{"compound": "InCu3O2", "space_group": "P2, #3", "method": "PBE", "V/N [Å³/atom]": 16}
{"compound": "LiYAgP2", "space_group": "Pmmm, #47", "system": "ε_[010] = -1%, uniaxial", "method": "PBEsol", "a [angstrom]": 3.861, "b [angstrom]": 3.867, "c-axis lattice parameter [angstrom]": 5.588, "theoretical density [g/cm³]": 5.288, "average distance from each atom to its closest neighbor [angstrom]": 2.503, "minimum first-shell coordination distance d_min of P [angstrom]": 2.222}
{"compound": "HfTiCu2Ge2", "space_group": "Cmcm, #63", "method": "PBE+SOC", "electronic density of states near the Fermi level (within about 0.4 eV) [states/eV per atom]": 0.371}
{"compound": "Zn2PdAl", "space_group": "F-43m, #216", "method": "vdW-DF", "electronic density of states near the Fermi level (within about 0.2 eV) [states/eV per atom]": 0.210, "average electron speed at the Fermi level [10⁵ m/s]": 12.85}